DFT results

| formula | symmetry | method | remark | result |
|---|---|---|---|---|
| LaMgCu2 intermetallic | Pmmn | r²SCAN | - | mean Bader charge (La) 1.27 e; mean Bader charge (Mg) 1.31 e; mean Bader charge (Cu) -1.29 e |
| sodium copper sulfide (Na2Cu2S3) | C2/m | r²SCAN | - | wavelength (dip in reflectance) 400 nm; reflectance (dip in reflectance) 12 % |
| Na4Ni(P2O7)F2 | Imma | r²SCAN+U | - | gap slope with pressure 25.1 meV/GPa; theoretical gap slope with log volume -1.45 eV; theoretical least direct gap slope with log volume -1.49 eV; log moment slope with log volume 0.00; hydrostatic bulk modulus 57.8 GPa |
| cobalt platinum telluride (Co3PtTe8) | C2/m | r²SCAN+rVV10 | - | states at the Fermi level 0.40 per eV per atom |
| Zr5Co2Pt intermetallic | I4/mcm | r²SCAN | - | permittivity at 633 nm (ε1) -4.8; permittivity at 633 nm (ε2) 23 |
| Sr2Ni2Zn15 intermetallic | R-3m | r²SCAN | - | interband ε2 (3 eV) 11; interband ε2 (5 eV) 5.0 |
| neodymium yttrium bromide (NdYBr3) | C2/m | r²SCAN+rVV10 shifted to the HSE06 gap | 4f levels left out | theoretical onset above band gap 0.18 eV; onset of direct absorption at 10 per μm 1.35 eV; direct absorption at 589 nm 17 per μm; efficiency of an ideal solar cell 0.5 μm thick by direct absorption 27.2 % |
| strontium neptunium bromide (SrNpBr6) | C2/m | r²SCAN+rVV10 | - | sizes of spin moments (with spin-orbit coupling, Np) 2.81 μB; net spin moment (with spin-orbit coupling) 2.88 μB per formula unit |
| mullite-type Al5O6(BO3) | - | r²SCAN+SOC | - | valence spin splitting 1 meV; conduction spin splitting 0.00 meV |
| CaLa2In intermetallic | P4/mmm | r²SCAN | - | interband ε2 (0.5 eV) 49; interband ε2 (0.75 eV) 39; interband ε2 (1 eV) 38; interband ε2 (1.25 eV) 35; interband ε2 (1.5 eV) 26; interband ε2 (2 eV) 16 |
| CuP3O9 | Cc | r²SCAN | - | magnetisation 0.15 T |
| Sc3PtAl3Ge2 | P-62m | r²SCAN | metallic, and in good metals electrons carry most of the heat | electronic thermal conductivity by Wiedemann Franz at 300 K 12 W/(m K); bulk over shear modulus 1.55; longitudinal sound speed 6.00 km/s; transverse sound speed 3.54 km/s; mean sound speed 3.92 km/s; Debye temperature 449 K; minimum lattice thermal conductivity 1.1 W/(m K) |
| Na2Ga2O2SeS | Pm | r²SCAN | - | mean Bader basin volume (Na) 9.6 Å³; mean Bader basin volume (Ga) 11.2 Å³; mean Bader basin volume (O) 17.9 Å³; mean Bader basin volume (Se) 39.1 Å³; mean Bader basin volume (S) 35.8 Å³ |
| C18H9BF10N2 | P-1 | r²SCAN+rVV10 | - | energy of formation -0.5 eV per atom |
| Ca4SbI5 | C2/m | r²SCAN+rVV10 | - | theoretical least direct gap with spin-orbit coupling 1.75 eV |
| Gd3Ag2Al7 intermetallic | R-3m | r²SCAN | - | log moment slope with log volume 0.08; hydrostatic bulk modulus 89.0 GPa |